Calculated properties

PET-OMat-S (machine-learned potential) gives orthorhombic Mo2PtRh intermetallic (Cmmm, orthorhombic) an isotropic shear modulus μ (Hill approximation) of 138.5 GPa, a Young's modulus (Voigt–Reuss–Hill average) of 353.7 GPa, a Hill-averaged Poisson ratio of 0.277, a v_L (polycrystal) of 5.764 km s⁻¹, an isotropic aggregate V_S of 3.200 km s⁻¹ and an elastic Debye temperature θ_D of 429.9 K. LAK predicts that monoclinic cobalt digermanide (C2/m, monoclinic) (remark: doubtful: it includes the strain energy of another functional's geometry) has a formation energy per atom of 0.2 eV atom⁻¹. DFT-PBEsol gives Ca2TiO4 (Pbam) an effective mass of electrons of 1.83 mₑ. BEEF-vdW gives Mg2Cd2STe3 (Cm) (-1.2% biaxial strain in the (001) plane) a strain-induced change in total energy of 1.656 meV/atom and an average in-plane stress (σ_xx + σ_yy)/2 (tensile > 0) of -0.590 GPa.